Co₄Fe₃Ir (P4/mmm) by r2SCAN+SOC -> anisotropy constant K 2.89 MJ/m³, MAE 0.24 meV per magnetic atom